Relaxed structures from a DFT study of Ge on Si's site at the C core of the basal 30° Shockley partial in SiC (P63mc)

They can include metastable forms and reference structures, such as a clean host or a free molecule. Learned potentials proposed many of the starting structures, and made any amorphous part.

The defect in the dipole's cell (C448GeSi447, charge -1, net moment 1 μB), relaxed in r2SCAN:
896
Lattice="19.1785 -20.1684 -0.681 18.2296 20.1684 0.7312 0 0 12.3107" pbc="T T T"
Si 20.819 -2.2 0.132
C 15.42 -0.333 0.066
C 17.266 -17.957 0.197
Si 20.831 -17.332 0.202
C 20.899 -5.354 0.242
Si 19.106 -4.729 0.228
C 19.056 -2.834 0.156
C 24.432 -2.8 0.185
Si 15.5 -2.221 0.181
Si 26.208 -2.137 0.198
C 15.55 -15.435 0.288
C 20.884 -15.441 0.254
Si 19.112 -14.809 0.264
C 19.139 -12.913 0.294
C 24.499 -12.923 0.319
Si 15.584 -12.29 0.326
Si 20.924 -12.29 0.295
C 15.593 -10.407 0.326
C 20.932 -10.398 0.305
Si 17.37 -9.773 0.303
Si 22.714 -9.763 0.327
C 17.365 -7.882 0.284
C 22.707 -7.861 0.319
Si 15.585 -7.263 0.297
Si 20.919 -7.244 0.285
C 15.569 -5.38 0.267
Si 13.788 -4.762 0.303
Si 24.473 -4.696 0.279
C 13.758 -2.872 0.258
Si 10.269 -2.341 0.329
C 13.805 -12.906 0.366
C 10.257 -10.394 0.429
C 26.287 -10.402 0.388
Si 12.037 -9.777 0.376
C 12.034 -7.899 0.355
Si 10.252 -7.292 0.415
Si 26.285 -7.212 0.395
C 10.249 -5.429 0.415
C 26.281 -5.299 0.36
Si 28.071 -9.768 0.454
C 28.066 -7.855 0.48
Si 8.482 -4.782 0.502
Si 29.895 -4.699 0.546
C 8.489 -2.901 0.546
C 31.672 -5.35 0.6
C 29.939 -2.802 0.606
Ge 8.687 0.234 0.65
C 3.212 -2.847 0.671
Si 4.993 -2.222 0.658
Si 31.753 -2.192 0.693
C 5.049 -0.328 0.754
C 31.878 -0.298 0.84
Si 3.312 0.312 0.782
Si 35.418 0.32 0.844
Si 30.141 0.343 0.913
C 3.418 2.204 0.882
C 8.854 2.184 1.02
C 30.201 2.242 1.027
Si 7.048 2.797 0.955
Si 33.738 2.845 0.965
C 7.085 4.695 1.005
Si 5.301 5.341 0.972
Si 7.111 7.86 1.046
Si 28.479 2.971 1.143
Si 10.7 5.299 1.129
Si 32.016 5.374 1.071
C 10.69 7.216 1.128
C 28.49 4.826 1.165
Si 26.709 5.42 1.242
C 26.708 7.296 1.233
Si 12.473 7.852 1.208
Si 28.487 7.904 1.174
C 12.465 9.755 1.218
Si 24.926 10.399 1.23
C 24.928 12.278 1.226
C 24.999 2.252 1.316
Si 12.534 2.794 1.343
C 12.502 4.692 1.254
C 23.182 4.752 1.323
Si 16.075 5.347 1.327
Si 21.403 5.372 1.343
C 16.052 7.246 1.285
C 21.384 7.264 1.311
Si 17.827 7.875 1.305
Si 23.153 7.896 1.286
C 17.817 9.764 1.295
C 23.149 9.775 1.268
Si 14.248 10.389 1.264
Si 19.596 10.398 1.295
C 14.253 12.291 1.285
C 19.602 12.291 1.303
Si 12.472 12.922 1.251
Si 17.827 12.914 1.312
Si 23.158 12.907 1.273
C 17.851 14.804 1.344
C 23.171 14.787 1.305
Si 16.08 15.437 1.343
Si 21.409 15.43 1.342
Si 25.074 0.352 1.438
C 14.353 2.192 1.412
C 19.708 2.215 1.427
Si 17.918 2.835 1.425
Si 23.223 2.864 1.372
C 17.866 4.725 1.358
C 16.129 17.333 1.405
Si 17.92 17.963 1.423
C 23.344 -0.298 1.526
Si 19.806 0.32 1.534
C 17.996 19.858 1.504
C 12.732 -0.353 1.631
C 18.06 -0.321 1.573
Si 14.481 0.295 1.571
C 19.927 -17.959 1.727
Si 18.165 -17.33 1.744
C 16.395 -2.846 1.728
C 21.732 -2.823 1.694
Si 18.149 -2.21 1.683
Si 23.501 -2.182 1.689
C 18.213 -15.44 1.797
Si 16.445 -14.806 1.827
Si 21.791 -14.814 1.803
C 21.817 -12.915 1.832
Si 18.251 -12.29 1.837
C 18.26 -10.402 1.842
Si 20.038 -9.768 1.84
C 14.699 -7.887 1.845
C 20.031 -7.872 1.825
Si 18.248 -7.253 1.816
C 18.227 -5.365 1.779
C 23.582 -5.334 1.82
Si 16.44 -4.738 1.789
Si 21.782 -4.718 1.775
C 27.207 -2.721 1.817
Si 12.841 -2.24 1.783
C 16.47 -12.914 1.857
Si 12.923 -12.276 1.915
Si 23.606 -12.294 1.856
C 12.928 -10.4 1.907
C 23.609 -10.395 1.872
Si 14.704 -9.774 1.867
Si 25.394 -9.76 1.917
C 25.388 -7.847 1.923
Si 12.919 -7.272 1.88
Si 23.598 -7.23 1.863
C 12.908 -5.396 1.86
Si 11.13 -4.777 1.927
Si 27.191 -4.655 1.905
C 11.104 -2.893 1.91
Si 9.364 -9.773 1.977
C 9.363 -7.899 1.964
Si 7.59 -7.274 2.025
Si 28.965 -7.224 2.037
C 7.597 -5.401 2.049
C 28.975 -5.318 2.054
Si 5.836 -4.752 2.11
Si 7.647 -2.254 2.136
Si 29.051 -2.16 2.146
Si 32.581 -4.723 2.163
C 5.863 -2.865 2.17
C 32.63 -2.825 2.231
Si 2.348 -2.209 2.224
Si 34.43 -2.202 2.271
C 7.715 -0.377 2.264
C 2.416 -0.314 2.306
Si 0.665 0.318 2.325
Si 5.983 0.291 2.293
Si 27.635 0.55 2.349
C 34.517 -0.307 2.371
Si 32.76 0.329 2.406
Si 4.341 2.823 2.439
C 29.273 -0.294 2.457
C 6.114 2.182 2.456
C 32.843 2.219 2.499
C 4.39 4.717 2.494
Si 9.796 2.736 2.635
Si 31.091 2.861 2.568
C 9.796 4.658 2.637
C 31.124 4.749 2.616
Si 8.003 5.31 2.568
C 8.007 7.225 2.591
C 27.62 2.368 2.707
Si 29.369 5.418 2.696
C 29.376 7.294 2.705
Si 9.793 7.849 2.658
C 9.787 9.757 2.683
Si 11.569 10.392 2.749
Si 25.851 2.918 2.826
C 25.827 4.79 2.799
Si 13.393 5.328 2.802
Si 24.054 5.397 2.845
C 13.375 7.233 2.763
C 24.043 7.281 2.822
Si 15.153 7.864 2.812
Si 20.493 7.884 2.847
Si 25.817 7.904 2.779
C 15.144 9.759 2.809
C 20.485 9.769 2.832
C 25.815 9.776 2.761
Si 16.925 10.393 2.831
Si 22.262 10.402 2.812
C 11.569 12.301 2.775
C 16.931 12.29 2.846
C 22.267 12.289 2.815
Si 15.152 12.914 2.834
Si 20.495 12.914 2.843
C 11.633 2.163 2.876
C 22.357 2.229 2.93
Si 15.237 2.82 2.947
C 15.19 4.713 2.867
C 20.527 4.735 2.893
Si 18.744 5.359 2.89
C 18.721 7.254 2.851
C 15.177 14.807 2.866
C 20.515 14.8 2.876
Si 18.749 15.435 2.893
C 26.055 -0.247 2.991
Si 22.446 0.335 3.046
C 17.039 2.205 2.974
Si 20.577 2.847 2.952
C 18.793 17.329 2.952
C 15.395 -0.332 3.13
C 20.702 -0.312 3.091
Si 17.143 0.309 3.089
C 19.052 -2.835 3.236
Si 20.815 -2.2 3.211
Si 11.81 0.271 3.156
C 17.267 -17.957 3.273
Si 20.835 -17.334 3.278
C 20.885 -15.442 3.332
Si 19.113 -14.81 3.341
C 15.562 -5.375 3.343
C 20.897 -5.354 3.321
Si 19.104 -4.729 3.306
C 13.736 -2.862 3.327
C 24.449 -2.787 3.261
Si 15.484 -2.22 3.254
Si 26.236 -2.118 3.281
C 15.551 -15.435 3.365
C 13.806 -12.905 3.443
C 19.14 -12.914 3.371
C 24.499 -12.923 3.396
Si 15.584 -12.288 3.403
Si 20.925 -12.29 3.372
C 15.592 -10.405 3.402
C 20.932 -10.398 3.383
Si 17.368 -9.772 3.38
Si 22.713 -9.763 3.404
C 12.034 -7.893 3.432
C 17.362 -7.88 3.361
C 22.706 -7.862 3.397
Si 15.581 -7.259 3.374
Si 20.918 -7.244 3.363
C 26.283 -5.299 3.436
Si 13.779 -4.752 3.38
Si 24.479 -4.69 3.356
C 10.257 -10.391 3.506
C 26.287 -10.402 3.466
Si 12.036 -9.773 3.452
Si 28.071 -9.768 3.532
Si 10.255 -7.278 3.487
Si 26.285 -7.211 3.471
C 10.254 -5.409 3.489
Si 10.239 -2.293 3.506
C 10.233 -0.49 3.489
C 28.067 -7.854 3.557
Si 8.482 -4.781 3.586
Si 29.893 -4.7 3.629
C 8.481 -2.916 3.645
C 31.672 -5.351 3.678
C 3.22 -2.845 3.747
C 29.935 -2.803 3.696
Si 5.004 -2.22 3.731
Si 31.747 -2.188 3.778
C 5.074 -0.325 3.819
Si 8.65 0.249 3.837
C 31.858 -0.294 3.936
Si 3.327 0.312 3.853
Si 35.421 0.32 3.921
Si 30.101 0.352 4.008
C 3.424 2.203 3.957
Si 7.046 2.793 4.032
Si 33.738 2.845 4.042
Si 5.301 5.34 4.049
C 8.826 2.137 4.098
C 30.204 2.239 4.112
C 7.083 4.693 4.083
Si 32.017 5.374 4.149
Si 7.111 7.86 4.124
Si 28.474 2.928 4.23
C 28.485 4.802 4.246
Si 10.698 5.298 4.207
C 10.69 7.216 4.207
C 12.502 4.692 4.334
Si 26.712 5.415 4.32
C 26.709 7.294 4.311
Si 12.472 7.852 4.287
Si 28.487 7.907 4.252
C 12.465 9.754 4.297
C 23.15 9.775 4.345
Si 14.248 10.389 4.342
Si 24.927 10.401 4.307
C 24.929 12.281 4.302
Si 12.472 12.922 4.329
Si 23.16 12.91 4.35
C 24.999 2.261 4.39
Si 12.531 2.792 4.422
Si 23.224 2.865 4.447
C 17.864 4.724 4.436
C 23.182 4.753 4.4
Si 16.074 5.346 4.406
Si 21.404 5.373 4.42
C 16.051 7.245 4.363
C 21.384 7.264 4.388
Si 17.826 7.874 4.383
Si 23.153 7.897 4.363
C 17.817 9.764 4.372
Si 19.596 10.398 4.373
C 14.252 12.291 4.363
C 19.602 12.291 4.381
Si 17.827 12.914 4.39
C 17.851 14.804 4.422
C 23.174 14.791 4.381
Si 16.081 15.437 4.42
Si 21.412 15.432 4.418
Si 25.113 0.369 4.498
C 14.353 2.192 4.492
C 19.705 2.215 4.505
Si 17.914 2.833 4.503
C 16.131 17.333 4.482
Si 17.921 17.963 4.501
C 23.365 -0.289 4.586
Si 19.797 0.319 4.611
C 17.998 19.858 4.581
C 12.774 -0.353 4.727
C 18.044 -0.321 4.65
Si 14.492 0.294 4.658
C 19.93 -17.96 4.804
Si 18.166 -17.331 4.821
C 16.384 -2.843 4.804
C 21.736 -2.821 4.768
Si 18.141 -2.21 4.76
Si 23.506 -2.174 4.761
C 18.214 -15.44 4.875
Si 16.445 -14.806 4.904
Si 21.79 -14.813 4.881
C 16.47 -12.913 4.934
C 21.816 -12.914 4.91
Si 18.251 -12.29 4.914
Si 23.606 -12.294 4.933
C 18.259 -10.402 4.919
C 23.609 -10.395 4.95
Si 14.705 -9.774 4.945
Si 20.038 -9.768 4.918
C 14.701 -7.889 4.923
C 20.03 -7.872 4.903
Si 18.245 -7.252 4.894
Si 23.598 -7.23 4.939
C 12.915 -5.403 4.94
C 18.223 -5.364 4.856
C 23.584 -5.335 4.894
Si 16.435 -4.736 4.867
Si 21.784 -4.717 4.851
C 27.198 -2.731 4.898
Si 12.842 -2.238 4.871
Si 12.924 -12.274 4.992
C 12.928 -10.398 4.984
Si 25.394 -9.76 4.995
C 9.366 -7.891 5.04
C 25.388 -7.846 5
Si 12.923 -7.274 4.959
Si 11.14 -4.791 5.017
Si 27.189 -4.658 4.984
C 11.124 -2.938 5.02
Si 9.366 -9.768 5.054
Si 7.59 -7.274 5.103
Si 28.965 -7.226 5.115
C 7.594 -5.405 5.129
C 28.973 -5.321 5.132
Si 5.837 -4.75 5.189
Si 32.582 -4.724 5.24
Si 7.636 -2.241 5.213
Si 29.022 -2.148 5.225
C 5.859 -2.863 5.251
C 32.635 -2.828 5.306
Si 2.354 -2.208 5.301
Si 34.432 -2.202 5.347
C 7.686 -0.353 5.331
C 2.429 -0.313 5.381
C 34.524 -0.307 5.445
Si 0.671 0.317 5.401
Si 5.97 0.296 5.381
C 29.161 -0.263 5.518
Si 32.772 0.33 5.474
C 6.106 2.187 5.536
Si 4.338 2.826 5.517
C 32.847 2.22 5.576
Si 31.095 2.863 5.642
C 4.388 4.719 5.572
Si 8.002 5.308 5.645
Si 9.788 2.726 5.703
C 9.793 4.652 5.712
C 31.125 4.751 5.693
C 8.007 7.224 5.668
Si 9.792 7.848 5.736
C 27.591 2.372 5.779
Si 29.371 5.421 5.765
C 13.374 7.23 5.842
C 29.377 7.296 5.779
C 9.786 9.757 5.761
C 25.816 9.778 5.837
Si 11.569 10.392 5.826
Si 25.837 2.928 5.9
C 15.189 4.712 5.947
C 25.821 4.797 5.878
Si 13.39 5.323 5.882
Si 24.051 5.4 5.923
C 18.721 7.254 5.928
C 24.042 7.284 5.9
Si 15.152 7.863 5.89
Si 20.493 7.884 5.925
Si 25.818 7.905 5.855
C 15.143 9.758 5.887
C 20.486 9.77 5.91
Si 16.925 10.393 5.909
Si 22.262 10.403 5.889
C 11.569 12.301 5.853
C 16.931 12.29 5.923
C 22.268 12.29 5.892
Si 15.152 12.914 5.911
Si 20.496 12.915 5.92
C 15.178 14.806 5.943
C 25.948 -0.285 6.047
C 11.626 2.156 5.952
C 22.361 2.229 6.007
Si 15.232 2.818 6.028
Si 20.579 2.846 6.028
C 20.529 4.735 5.97
Si 18.745 5.359 5.966
C 20.517 14.802 5.953
Si 18.75 15.436 5.97
C 18.796 17.33 6.029
Si 22.458 0.335 6.112
Si 27.59 0.554 6.143
C 17.036 2.205 6.054
C 15.39 -0.332 6.225
C 20.71 -0.312 6.162
Si 11.806 0.262 6.221
Si 17.139 0.309 6.175
C 19.054 -2.835 6.309
C 24.433 -2.8 6.34
Si 15.483 -2.22 6.338
Si 20.818 -2.2 6.285
C 17.267 -17.958 6.351
Si 20.835 -17.334 6.356
C 15.55 -15.436 6.443
C 20.885 -15.442 6.409
Si 19.113 -14.81 6.419
C 19.14 -12.914 6.448
Si 20.925 -12.29 6.45
C 17.362 -7.88 6.439
Si 20.918 -7.244 6.439
C 15.561 -5.376 6.422
C 20.898 -5.354 6.396
Si 19.105 -4.729 6.382
Si 24.473 -4.696 6.434
C 13.735 -2.862 6.415
Si 26.208 -2.137 6.353
C 13.805 -12.905 6.52
C 24.498 -12.923 6.474
Si 15.584 -12.288 6.481
C 15.592 -10.405 6.479
C 20.932 -10.398 6.46
C 26.287 -10.402 6.543
Si 12.036 -9.773 6.53
Si 17.368 -9.772 6.458
Si 22.714 -9.763 6.482
C 12.033 -7.893 6.51
C 22.706 -7.861 6.474
Si 15.581 -7.259 6.452
Si 26.285 -7.212 6.55
C 26.281 -5.299 6.516
Si 13.778 -4.751 6.46
C 10.228 -0.494 6.535
C 10.257 -10.393 6.582
Si 28.07 -9.768 6.61
C 28.066 -7.855 6.635
Si 10.254 -7.278 6.569
C 10.252 -5.408 6.577
Si 10.236 -2.297 6.574
Si 8.479 -4.782 6.661
Si 29.895 -4.699 6.701
C 8.478 -2.914 6.719
C 31.672 -5.351 6.755
C 3.22 -2.844 6.827
C 29.939 -2.802 6.761
Si 5.004 -2.22 6.812
Si 31.752 -2.192 6.848
C 5.078 -0.326 6.91
Si 3.329 0.311 6.937
Si 8.647 0.257 6.886
C 31.878 -0.298 6.995
Si 35.418 0.32 6.998
C 3.423 2.203 7.036
Si 30.141 0.344 7.068
Si 7.042 2.795 7.109
Si 33.738 2.845 7.12
Si 5.3 5.34 7.127
C 8.823 2.138 7.174
C 30.201 2.241 7.183
C 7.082 4.694 7.161
Si 32.016 5.374 7.226
Si 7.111 7.86 7.201
Si 28.479 2.971 7.299
C 28.49 4.826 7.32
Si 10.695 5.292 7.283
C 10.689 7.212 7.284
Si 28.487 7.905 7.328
C 12.497 4.681 7.415
Si 26.709 5.42 7.397
C 16.053 7.245 7.44
C 26.708 7.296 7.388
Si 12.472 7.851 7.364
Si 23.153 7.896 7.441
C 12.464 9.754 7.374
C 17.818 9.764 7.45
C 23.149 9.775 7.423
Si 14.248 10.388 7.419
Si 19.596 10.398 7.45
Si 24.926 10.4 7.384
C 14.252 12.29 7.44
C 24.928 12.279 7.38
Si 12.472 12.922 7.406
Si 23.16 12.91 7.427
C 24.999 2.252 7.471
Si 12.519 2.775 7.503
Si 23.224 2.864 7.526
C 17.867 4.725 7.512
C 23.182 4.752 7.477
Si 16.076 5.347 7.482
Si 21.404 5.372 7.498
C 21.384 7.264 7.466
Si 17.827 7.875 7.46
C 19.602 12.291 7.458
Si 17.827 12.914 7.467
C 17.851 14.804 7.499
C 23.175 14.792 7.459
Si 16.08 15.437 7.498
Si 21.412 15.432 7.497
Si 25.074 0.352 7.592
C 14.345 2.187 7.575
C 19.709 2.215 7.581
Si 17.918 2.835 7.579
C 16.13 17.333 7.559
Si 17.92 17.963 7.577
C 18.062 -0.322 7.721
C 23.344 -0.298 7.68
Si 19.807 0.319 7.685
C 17.996 19.858 7.657
C 21.732 -2.823 7.848
Si 18.149 -2.211 7.834
Si 23.501 -2.182 7.843
C 12.719 -0.359 7.844
Si 14.47 0.29 7.752
C 19.928 -17.959 7.881
Si 18.165 -17.329 7.899
C 18.227 -5.366 7.932
Si 16.441 -4.739 7.942
Si 21.782 -4.718 7.929
C 16.396 -2.848 7.877
C 18.213 -15.44 7.952
Si 16.445 -14.806 7.981
Si 21.79 -14.814 7.958
C 16.47 -12.914 8.011
C 21.816 -12.915 7.988
Si 18.251 -12.29 7.992
Si 23.605 -12.293 8.011
C 18.26 -10.403 7.996
C 23.609 -10.395 8.028
Si 14.704 -9.774 8.022
Si 20.038 -9.768 7.995
C 14.699 -7.887 8.001
C 20.031 -7.872 7.98
Si 12.918 -7.272 8.037
Si 18.248 -7.253 7.971
Si 23.598 -7.23 8.018
C 12.905 -5.395 8.019
C 23.583 -5.334 7.975
C 27.207 -2.721 7.973
Si 12.836 -2.239 7.959
Si 12.923 -12.276 8.07
C 12.928 -10.4 8.061
Si 9.364 -9.775 8.129
Si 25.393 -9.76 8.073
C 9.362 -7.902 8.114
C 25.388 -7.847 8.078
Si 11.126 -4.778 8.107
Si 27.191 -4.655 8.061
C 11.096 -2.891 8.131
Si 7.589 -7.278 8.18
Si 28.965 -7.224 8.192
C 7.594 -5.408 8.206
C 28.975 -5.318 8.209
Si 5.837 -4.751 8.267
Si 32.581 -4.723 8.318
C 5.864 -2.861 8.332
Si 7.65 -2.254 8.291
Si 29.051 -2.16 8.301
C 32.63 -2.825 8.386
Si 2.347 -2.209 8.377
Si 34.43 -2.202 8.426
C 7.745 -0.361 8.414
C 2.415 -0.314 8.454
C 34.517 -0.307 8.525
Si 0.664 0.318 8.476
Si 5.991 0.289 8.466
Si 27.635 0.55 8.504
C 29.273 -0.294 8.612
Si 32.76 0.329 8.561
C 6.11 2.181 8.616
Si 4.338 2.822 8.596
C 32.843 2.219 8.654
Si 31.091 2.861 8.723
C 4.389 4.717 8.65
Si 8 5.309 8.723
C 8.007 7.224 8.746
Si 9.774 2.724 8.786
C 9.79 4.648 8.791
C 31.124 4.749 8.771
Si 9.793 7.849 8.812
C 9.786 9.757 8.838
C 27.619 2.368 8.862
Si 29.369 5.418 8.851
C 13.375 7.23 8.917
C 29.376 7.294 8.859
Si 25.817 7.903 8.934
C 25.815 9.775 8.915
Si 11.569 10.392 8.904
C 11.569 12.301 8.93
C 11.605 2.129 9.044
Si 25.851 2.917 8.981
C 15.193 4.713 9.022
C 20.528 4.735 9.048
C 25.827 4.79 8.954
Si 13.394 5.325 8.954
Si 18.745 5.36 9.044
Si 24.054 5.396 9.001
C 18.721 7.255 9.006
C 24.043 7.281 8.977
Si 15.154 7.864 8.967
Si 20.493 7.884 9.002
C 15.144 9.759 8.964
C 20.486 9.769 8.987
Si 16.925 10.393 8.986
Si 22.262 10.402 8.967
C 16.931 12.29 9.001
C 22.267 12.289 8.969
Si 15.152 12.914 8.989
Si 20.495 12.915 8.998
C 15.177 14.807 9.021
C 20.515 14.801 9.029
Si 18.749 15.435 9.047
C 26.055 -0.247 9.146
C 17.044 2.206 9.128
C 22.359 2.229 9.085
Si 15.24 2.821 9.1
Si 20.578 2.847 9.106
C 18.792 17.329 9.106
C 20.704 -0.312 9.243
Si 17.162 0.309 9.24
Si 22.447 0.335 9.199
C 15.429 -0.337 9.281
C 17.266 -17.957 9.428
Si 20.832 -17.332 9.434
C 19.054 -2.835 9.388
C 24.449 -2.787 9.417
Si 15.501 -2.224 9.407
Si 20.816 -2.199 9.365
Si 26.236 -2.118 9.436
Si 11.793 0.236 9.412
C 15.551 -15.435 9.52
C 20.884 -15.441 9.487
Si 19.111 -14.809 9.496
C 19.139 -12.914 9.526
Si 20.924 -12.29 9.527
C 20.932 -10.398 9.538
Si 17.37 -9.773 9.535
C 17.365 -7.882 9.515
Si 15.585 -7.264 9.53
Si 20.918 -7.245 9.518
C 15.57 -5.382 9.498
C 20.898 -5.354 9.475
Si 13.789 -4.764 9.534
Si 19.106 -4.73 9.46
Si 24.479 -4.69 9.511
C 13.759 -2.877 9.48
C 13.806 -12.906 9.598
C 24.498 -12.922 9.552
Si 15.585 -12.29 9.558
C 15.594 -10.407 9.555
C 26.287 -10.402 9.621
Si 12.037 -9.778 9.607
Si 22.713 -9.763 9.559
C 12.035 -7.9 9.587
C 22.706 -7.862 9.552
Si 10.252 -7.296 9.642
Si 26.285 -7.211 9.626
C 10.247 -5.436 9.648
C 26.283 -5.299 9.591
C 10.256 -10.393 9.661
Si 28.07 -9.768 9.687
C 28.067 -7.854 9.712
Si 8.478 -4.797 9.742
Si 10.237 -2.336 9.743
C 31.672 -5.351 9.833
Si 29.893 -4.7 9.784
C 8.475 -2.928 9.806
C 3.211 -2.847 9.901
C 29.935 -2.803 9.851
Si 4.991 -2.221 9.887
Si 31.747 -2.188 9.933
C 5.049 -0.327 9.97
Si 8.584 0.249 10.012
Si 3.311 0.312 10.004
C 31.858 -0.294 10.092
Si 35.42 0.321 10.074
C 3.419 2.204 10.114
Si 30.101 0.352 10.163
Si 7.035 2.798 10.191
Si 33.738 2.845 10.197
C 7.081 4.696 10.24
Si 5.299 5.342 10.205
C 10.222 -0.524 10.302
C 8.811 2.134 10.259
C 30.204 2.239 10.267
Si 32.017 5.374 10.303
Si 7.111 7.86 10.279
Si 28.474 2.927 10.385
C 28.485 4.802 10.401
Si 10.701 5.299 10.356
C 10.692 7.216 10.359
Si 12.473 7.852 10.44
Si 28.486 7.905 10.406
C 24.999 2.261 10.545
C 12.504 4.686 10.484
Si 26.711 5.414 10.475
C 16.052 7.245 10.517
C 21.383 7.264 10.543
C 26.709 7.293 10.466
Si 17.827 7.875 10.538
Si 23.153 7.896 10.518
C 12.465 9.755 10.451
C 17.818 9.764 10.527
C 23.149 9.775 10.5
Si 14.248 10.389 10.497
Si 19.596 10.398 10.528
Si 24.926 10.399 10.462
C 14.253 12.291 10.518
C 19.603 12.291 10.536
C 24.928 12.278 10.458
Si 12.472 12.922 10.484
Si 17.827 12.914 10.545
Si 23.158 12.908 10.504
C 23.171 14.788 10.534
C 14.363 2.189 10.644
Si 12.536 2.787 10.571
Si 23.224 2.865 10.602
C 17.866 4.725 10.591
C 23.182 4.753 10.555
Si 16.076 5.347 10.559
Si 21.404 5.372 10.575
C 17.851 14.804 10.576
Si 16.081 15.437 10.575
Si 21.408 15.43 10.573
C 16.13 17.333 10.636
C 23.364 -0.289 10.741
Si 25.113 0.369 10.653
C 19.709 2.215 10.66
Si 17.919 2.835 10.657
Si 17.92 17.963 10.655
C 17.997 19.858 10.734
C 18.058 -0.321 10.805
Si 14.548 0.292 10.8
Si 19.805 0.319 10.766
C 21.735 -2.82 10.923
Si 18.15 -2.21 10.914
Si 23.506 -2.174 10.916
C 12.861 -0.373 10.873
C 19.927 -17.959 10.959
Si 18.164 -17.33 10.977
C 18.213 -15.44 11.03
Si 21.788 -14.812 11.036
Si 18.248 -7.254 11.049
C 18.227 -5.366 11.011
C 23.583 -5.335 11.05
Si 16.441 -4.74 11.021
Si 21.784 -4.717 11.006
C 16.396 -2.847 10.958
Si 12.88 -2.269 11.021
Si 16.445 -14.806 11.06
C 16.469 -12.914 11.09
C 21.816 -12.913 11.065
Si 12.924 -12.276 11.147
Si 18.251 -12.29 11.07
Si 23.605 -12.293 11.089
C 12.929 -10.401 11.14
C 18.26 -10.403 11.074
C 23.609 -10.395 11.105
Si 14.708 -9.78 11.1
Si 20.038 -9.768 11.073
C 14.709 -7.899 11.078
C 20.031 -7.873 11.058
Si 12.932 -7.292 11.114
Si 23.598 -7.23 11.094
C 12.934 -5.43 11.094
Si 27.188 -4.658 11.139
C 27.198 -2.731 11.054
Si 9.364 -9.775 11.209
Si 25.394 -9.76 11.15
C 9.362 -7.901 11.196
C 25.388 -7.846 11.155
Si 11.157 -4.851 11.167
C 11.176 -3.028 11.163
Si 7.588 -7.279 11.26
Si 28.965 -7.226 11.27
C 7.59 -5.408 11.286
C 28.973 -5.321 11.287
Si 5.827 -4.759 11.344
Si 32.583 -4.724 11.395
C 5.837 -2.876 11.406
Si 7.601 -2.262 11.358
Si 29.022 -2.148 11.38
C 7.591 -0.382 11.434
C 32.635 -2.828 11.462
Si 2.348 -2.209 11.456
Si 34.433 -2.202 11.502
C 2.418 -0.314 11.535
Si 5.919 0.298 11.536
C 34.525 -0.307 11.6
Si 0.664 0.317 11.556
Si 32.773 0.33 11.63
C 29.161 -0.263 11.673
C 6.1 2.187 11.695
C 32.847 2.22 11.731
Si 4.332 2.829 11.675
C 4.386 4.721 11.728
Si 31.095 2.863 11.798
C 31.125 4.75 11.848
Si 8.003 5.311 11.799
C 8.008 7.225 11.823
C 27.591 2.372 11.935
Si 9.802 2.747 11.852
C 9.8 4.662 11.862
Si 29.371 5.42 11.92
C 29.377 7.295 11.934
Si 9.794 7.849 11.89
C 9.787 9.757 11.916
C 10.297 -0.555 12.016
C 25.821 4.797 12.034
Si 13.394 5.326 12.032
C 13.375 7.231 11.995
Si 15.153 7.864 12.045
Si 25.816 7.903 12.011
C 15.144 9.759 12.042
C 25.814 9.775 11.993
Si 11.569 10.392 11.981
Si 22.262 10.402 12.045
C 11.569 12.301 12.008
C 22.267 12.289 12.047
C 11.643 2.152 12.105
Si 25.837 2.928 12.056
C 15.192 4.714 12.1
C 20.529 4.735 12.126
Si 18.745 5.359 12.122
Si 24.05 5.4 12.078
C 18.721 7.254 12.084
C 24.041 7.282 12.055
Si 20.493 7.883 12.08
C 20.485 9.769 12.065
Si 16.925 10.393 12.064
C 16.931 12.29 12.079
Si 15.153 12.914 12.067
Si 20.495 12.914 12.076
C 15.178 14.806 12.099
C 20.515 14.8 12.108
Si 18.749 15.435 12.126
C 25.948 -0.285 12.202
C 17.043 2.206 12.207
C 22.362 2.229 12.163
Si 15.24 2.821 12.178
Si 20.579 2.846 12.184
C 18.792 17.329 12.184
C 20.711 -0.311 12.321
Si 11.899 0.258 12.328
Si 17.158 0.31 12.33
Si 22.459 0.335 12.269
Si 27.589 0.554 12.298
